formula, space group, case, functional, remark, result
nickel at the symmetric [-111] tilt boundary Σ7 (321) of fcc rhodium, -, "substituting for Rh, 3.7 solute atoms per nm²", LDA + Landauer transport, the same calculation in r2SCAN missed its lab check on pure metals' clean boundaries; what a magnetic solute adds depends strongly on the functional; the functionals differ on the solute's moment; may not be converged; its magnetic state is unsure, specific resistance of one spin channel alone (spin up) 0.913 fΩ m²; specific resistance of one spin channel alone (spin down) 0.913 fΩ m²
bare Co(0001) slab, -, "Si atom (bonded to 3 Co of the surface) of reacted SiI4 (split into Si (on Co) and 4 × I (on Co)), coverage 1.19 per nm²", RPBE ΔSCF on r2SCAN+rVV10 geometries, "its lab check passed, but had no case like this; other products may be lower", "core-level Si 2p3/2 binding energy (from the Fermi level, calibrated to one measured line) 99.06 eV"
the gas-phase dissociation Pt(CO)3(NMe3)⁺ → Pt(CO)2(NMe3) + CO⁺, -, -, ωB97M-V//ωB97X-D3(BJ), not checked against measurements, dissociation energy at 0 K 7.71 eV
low quartz (SiO2), -, "S-H pair (S_O–H_i), net spin 1 μB at charge 0 and 0 μB at charge -1, in a metastable form at charge -1", HISS, "one charge is never the lowest (negative U); one vibration describes it poorly; such barriers missed their lab check, and real ones can be far lower", classical capture barrier from the configuration-coordinate curves (electron capture at charge 0) 0.17 eV; Marcus capture barrier (electron capture at charge 0) 0.05 eV; Marcus capture barrier (hole capture at charge -1) 0.76 eV
a shorted capacitor of polar (Pca21) HfO2 (001) between Ti-ended TiN(111) electrodes, -, "8 cation planes thick, rock-salt TiN strained to fit the film, abrupt single-domain model, polarization counted from cubic fluorite", PBEsol with a finer k-mesh on r2SCAN+rVV10 geometries, the same calculation in r2SCAN+rVV10 missed its lab check; includes any change in the interface's bonding, change in the electron barrier on polarization switching (pointing away from the electrode minus toward it) -0.14 eV
AlN, -, "Sc-Ti pair (Sc_Al–Ti_Al), charge +1, atom: Sc with 4 N at 2.03 to 2.08 Å, part of the defect", r²SCAN, -, Bader charge of Sc (ground state) 1.85 e
MgO, -, "F-Ti pair (F_O–Ti_Mg), charge 0, spin 3/2, about Cs symmetry", DD-PBE0 on HSE06 geometries, -, net spin on all the F atoms 0.12 electrons; net spin on all the Mg atoms 0.30 electrons; net spin on all the O atoms 0.40 electrons; net spin on all the Ti atoms 2.19 electrons
sinoite (Si2N2O), -, "Ge dopant on a Si site (Ge_Si), charge -2, atom: O with 1 Si at 1.60 Å and 1 Ge at 1.83 Å, 1.8 Å from the defect", r2SCAN ΔSCF, "such values missed their lab check; metastable, as the same atoms form a lower defect", core-level O 1s binding-energy shift (relative to the perfect crystal) -2.96 eV; initial-state part of the O 1s shift (relative to the perfect crystal) -2.33 eV; final-state (screening) part of the O 1s shift (relative to the perfect crystal) -0.63 eV
the transition state for diffusion of F into the Ru/Si-terminated CsCl-type RuSi(110) surface, -, "the most weakly bound atom of an adsorbed layer of 5.5 F atoms/nm² (4 per cell), with the others left on the surface, between its most stable site on the surface and that 2.15 to 4.3 Å deep", rev-vdW-DF2, the saddle leads to a state with a displaced host atom; the saddle leads to a state with another adatom moved, "largest displacement of a host atom (in the cell, from all its F atoms together) 2.10 Å; strain energy of the host lattice (in the cell, from all its F atoms together) 4.92 eV"
ordered Mg0.75Cd0.25Te, P-43m, "Pb dopant on a Cd site (Pb_Cd), an ordered alloy", HSE06, -, zero phonon line (electron capture at charge +1) 1.98 eV; relaxation energy (electron capture at charge +1) 0.31 eV; mean phonon energy (electron capture at charge +1) 22 meV; lower bound on the Huang Rhys factor (electron capture at charge +1) 13.8; classical barrier to nonradiative capture (electron capture at charge +1) 2.25 eV; emission peak if radiative (electron capture at charge +1) 1.67 eV
HfSiO4, I41/amd, "N-Si pair (N_O–Si_Hf), charge +3", r²SCAN, such values missed their lab check; the frozen core may make Si's shifts 10 to 20% too large, initial-state Si 2p binding-energy shift from the perfect crystal (one atom 1.4 Å from the defect's centre) 2.77 eV; initial-state Si 2p binding-energy shift from the perfect crystal (one atom 3.1 Å from the defect's centre) 1.52 eV; initial-state Si 2p binding-energy shift from the perfect crystal (one atom 3.8 Å from the defect's centre) 1.16 eV
amorphous HfO2 film on amorphous InGaZnO4, -, O atom (bonded to 4 Hf at 2.11 to 2.36 Å; 2.7 Å from the defect's centre; 3.4 Å into the amorphous HfO2 from the interface) at an O vacancy (charge +2; 1.9 Å into the amorphous HfO2 from the interface) in a stack, PBEsol ΔSCF on HSE06 geometries, atoms' shifts narrowly missed their lab check; one small model of the interface; includes a wider rearrangement of the stack; atoms move off their sites; the defect has rebonded away from its first site, core-level O 1s binding-energy shift (relative to the mean line inside the amorphous HfO2 without the defect) 0.13 eV; initial-state part of the O 1s shift (relative to the mean line inside the amorphous HfO2 without the defect) 0.22 eV; final-state (screening) part of the O 1s shift (relative to the mean line inside the amorphous HfO2 without the defect) -0.09 eV
aqueous oxidation of the Si-Sb bond of Si(OH)3-SbH2 (a cluster model of antimony-doped silicon) by H2O2, -, "3 further explicit waters, etchant at 1 mol/L, multistep oxidation", B3LYP-D4/C-PCM, this method missed its lab check, Gibbs energy rise at 25 °C (between the two points that set ωB97M-V's barrier) 80.1 kJ/mol
wurtzite GaN, P63mc, "As on N's site next to Fe on Ga's site, in its lowest form at each charge", HSE06, not checked against measurements, relaxation volume (charge 0) 17.4 Å³; slope of the formation energy with tensile biaxial strain in the (001) plane (charge 0) -354 meV/%; slope of the formation energy with tensile strain under uniaxial stress along [100] (charge 0) -120 meV/%
bare (001) surface of monoclinic HfO2, -, "O atom (in C5HF6O2; bonded to C, and to 2 Hf of the surface) of reacted hexafluoroacetylacetone (enol) (split into C5HF6O2 (on Hf and O) and H (on O)), coverage 0.95 per nm²", HSE06 ΔSCF on r2SCAN+rVV10 geometries, "not checked against measurements; the surface is metastable, as it has a lower form; other products may be lower", core-level O 1s binding-energy shift (relative to O bonded to C in gaseous Hhfac) -1.63 eV
Si-N bond scission by aqueous HF in SiF3-N(SiH3)2 (a model cluster for Si3N4), -, "2 further explicit waters, etchant at 1 mol/L, associative path", PBE0-D3(BJ)/SMD//B3LYP-D4, this method missed its lab check, "Gibbs energy of the third intermediate relative to the separated reactants (adduct, 25 °C) -14.1 kJ/mol; Gibbs energy of the product complex relative to the separated reactants (25 °C) -24.1 kJ/mol"
otherwise clean GaAs(110) surface, -, "reaction Al(CH3)2* → AlCH3* + CH3* (decomposition of an adsorbed fragment; the group's CH3 moves to a surface Ga atom that is bonded to its site, and its Al atom bonds to a surface As atom that is two bonds from its site) at two bonded surface atoms (Ga-CH3 and As-Al(CH3)2), 1.35 nm² cell", r2SCAN+rVV10, this method missed its lab check on barriers; the surface rearranged as it relaxed, activation barrier (from the start of the path) 0.50 eV; reverse barrier 0.15 eV
4H-SiC, P63mc, "Mg-O pair (Mg_Si–O_i), 4H polytype, charge +1, spin 1/2, on the quasi-cubic site of Si, about C1 symmetry, nucleus: O with 1 C at 1.31 Å, 1 Si at 1.70 Å and 1 Mg at 1.99 Å, part of the defect, 2.96 Å from the atom with the most spin", PBEsol on HSE06 geometries, -, quadrupole coupling eQVzz/h of ¹⁷O 8.72 MHz; net spin on the atom (in its Voronoi cell) 0.002 electrons
F at a subsurface interstitial site of Cu(110), -, "1.8 F atoms/nm², most stable site 2.15 to 4.3 Å deep", rev-vdW-DF2, "this method missed its lab check on pure metals; a whole plane shifted sideways, so it may depend on the slab's size; metastable, as a structure with a displaced host atom lies lower", "absorption energy (F taken from gaseous HF minus ½ H2, negative if exothermic) 2.66 eV"
amorphous Ga-Zn oxide (Ga:Zn = 2:1), -, "O atom (bonded to 2 Ga and 1 Zn; 2.80 Å from the defect) at interstitial H (charge +1; as a hydroxyl; nearest metals Ga at 2.2 Å, Ga at 2.4 Å, Ga at 2.6 Å, Ga at 3.1 Å and Zn at 3.3 Å)", HSE06 on r2SCAN geometries, such values missed their lab check; a learned potential made the glass, quadrupole coupling C_Q of ¹⁷O 4.33 MHz
shorted metal-ferroelectric-metal structure of Pca2_1 Hf0.5Zr0.5O2(001) with Ti-terminated TiN(111) as top and bottom electrodes, -, "8 cation planes thick, ordered alloy, rock-salt TiN strained to fit the film, abrupt single-domain model, polarization counted from cubic fluorite, with Pt in place of the metal of the electrode's first plane at its top interface, polarized away from the top interface, at the interface that the polarization points toward", r2SCAN+rVV10, not checked against measurements; an electrode reconstructed; the film became distorted at an interface; the film reconstructed here, areal density of contacts from the film's Zr to the electrode's Ti 13.9 per nm²; shortest length of contacts from the film's Zr to the electrode's Ti 2.93 Å; mean length of contacts from the film's Zr to the electrode's Ti 3.40 Å
ZnO, -, "interstitial N atom (N_i), charge +1, 2 unpaired electrons, no free-carrier scattering, 1e20 defects/cm³", r2SCAN + T-matrix and Boltzmann transport, "this method missed its lab check on dopants that give free carriers; the defect's scattering is probably a little low; leaves out scattering by the defect's spin or reorientation; rough, as an atom is too loosely held to be harmonic", mean phonon-defect scattering rate (1.5 THz) 1.8 ns⁻¹; mean phonon-defect scattering rate (2 THz) 10 ns⁻¹; mean phonon-defect scattering rate (3 THz) 56 ns⁻¹; mean phonon-defect scattering rate (4 THz) 52 ns⁻¹
the reaction Si2Cl6* → SiCl2SiCl3* + Cl* on Si-terminated IrSi(011) (axes b < a < c) precovered with 5.1 F per nm², -, 1.57 nm² cell, r2SCAN+rVV10//rev-vdW-DF2, the same calculation in rev-vdW-DF2 missed its lab check on clean surfaces' barriers; the saddle has no imaginary mode on a rigid slab, activation barrier from the adsorbed reactant 1.48 eV; energy of the transition state relative to the gas-phase reactant 0.80 eV
CuAl2, I4/mcm, "O-S interstitial pair, θ phase structure, 96-site supercell, 4.47 Å apart, sharing no host neighbours, O beside 4 Al, S beside 4 Al", PBEsol on rescaled r2SCAN geometries, not checked against measurements; the lone S has another site of nearly the same energy, binding energy (positive if they attract) -0.110 eV
MoS2 monolayer with S partially exchanged for O (2.9 × 10¹⁴ cm⁻²), -, "recoil ejection of MoO from the surface, kick along the outward normal to the group MoO as a whole with ligands that it shared with its neighbours, which has 4 Mo-S, 1 Mo-O and 2 O-Mo bonds to the surface and whose Mo lies 1.66 Å below the highest atom, 1.40 nm² cell at 0 K, one trajectory after a recoil of 19.29 eV, the departing fragment being the kicked atoms with any ligands that hung on them, less any that have broken away", r2SCAN molecular dynamics, -, magnetic moment within the departing fragment's atomic spheres (at 9.31 fs) 0.00 μB; magnetic moment within the departing fragment's atomic spheres (at 20.25 fs) 0.86 μB; magnetic moment within the departing fragment's atomic spheres (at 32.72 fs) 1.30 μB; magnetic moment within the departing fragment's atomic spheres (at 46.12 fs) 1.73 μB; magnetic moment within the departing fragment's atomic spheres (at 60.26 fs) 1.87 μB; magnetic moment within the departing fragment's atomic spheres (at 75.11 fs) 1.68 μB
amorphous In-Ga oxide (In:Ga = 1:1), -, "In atom (bonded to 5 O and 1 H; to 6 O without the defect; 2.42 Å from the defect) at an O vacancy holding one H (charge -1; as H on metal; the missing O was bonded to 3 In and 1 Ga; nearest metals In at 1.6 Å, Ga at 1.7 Å, In at 2.4 Å, In at 2.4 Å and Ga at 3.6 Å)", r²SCAN, "not checked against measurements; a learned potential made the glass; metals trap two of the electrons, and in HSE06 such forms are almost never as stable as charge +1; without the cell's charged background, about 0.2 eV higher per unit of positive charge; with the core hole its sign may differ", initial-state In 1s binding-energy shift (relative to its element's mean in the defect-free film) 0.33 eV; initial-state In 1s binding-energy shift (relative to the same atom without the defect) 0.58 eV
"substitutionally Br-doped w-CdSe (P6₃mc), Br_Se at 1.39% site fraction of the Se sublattice, 2.4×10²⁰ cm⁻³", -, "periodic array of neutral dopants, at the undoped r2SCAN+rVV10 lattice, no spin-orbit coupling", r²SCAN, the same calculation in HSE06 missed its lab check, Fermi level above the valence band edge 1.921 eV; rise of the absorption edge 0.892 eV; optical effective mass of the electrons 0.262 m_e; unscreened plasma energy 1.13 eV
anatase TiO2, -, "N dopant on an O site (N_O), net spin 1 μB at charge +4 and 2 μB at charge +3, in a metastable form at charge +4", DD-r2SCAN, it has rearranged away from the named sites; one charge is never the lowest (negative U); such values missed their lab check, "relaxation energy (charge +4, from the geometry of charge +3) 2.27 eV"
amorphous Ga-Zn oxide (Ga:Zn = 1:2), -, "Zn atom (bonded to 4 O; 3.78 Å from the defect) at an O vacancy holding one H (charge +1; as H on metal; the missing O was bonded to 1 Ga and 3 Zn; nearest metals Ga at 1.8 Å, Zn at 2.0 Å, Zn at 2.3 Å, Zn at 3.1 Å and Ga at 3.4 Å)", r²SCAN, such values missed their lab check; a learned potential made the glass; includes a lasting rearrangement of the glass, quadrupole coupling C_Q of ⁶⁷Zn -14.6 MHz; field-gradient asymmetry η 0.48
Cl/Si0.5Ge0.5(100)-(2×1) at a coverage of one Cl on each dimer atom, -, "etch step (*Si)2SiCl2 + Cl2(g) → (*Si)SiCl3 + *SiCl (Cl2 breaking the Si-Si back bond; once the site has reacted with 1 Cl2), at the Si that starts bonded to Cl at 2.04, Cl at 2.06, Si at 2.33 and Si at 2.33 Å, whose 2.33 Å bond breaks, 1.22 nm² cell", r2SCAN+rVV10, includes the strain of a crowded layer; one random arrangement of the alloy, "change in the cell's outward dipole (at the transition state, from the surface before the step) -0.04 e Å; change in the cell's outward dipole (with the products adsorbed, from the surface before the step) -0.02 e Å"
monoclinic ZrO2, -, "Mg-vacancy pair (Mg_Zr–V_O), charge -1, spin 1/2, on the O site with 3 Zr at a mean 2.09 Å, about C1 symmetry, nucleus: Zr with 6 O at 2.04 to 2.26 Å, with the most spin", PBEsol on HSE06 geometries, "hardly checked against measurements for such a metal; the orbital term is left out, and may be large; the isotropic part lacks core polarization", axial ⁹¹Zr hyperfine coupling b (A∥ = a + 2b) -15.4 MHz
amorphous In-Zn oxide (In:Zn = 1:3), -, "Zn atom (bonded to 4 O; 3.74 Å from the defect) at an O vacancy with one H 3.0 Å away (charge -1; as H on metal; the missing O was bonded to 1 In and 3 Zn; the metals nearest to the vacant site are Zn at 1.4 Å, Zn at 1.5 Å, In at 2.1 Å, Zn at 2.5 Å and Zn at 3.2 Å)", LAK on r2SCAN geometries, "such values missed their lab check; a learned potential made the glass; it may ionize in a larger cell; metals trap two of the electrons, and in HSE06 such forms are almost never as stable as charge +1", quadrupole coupling C_Q of ⁶⁷Zn -19.5 MHz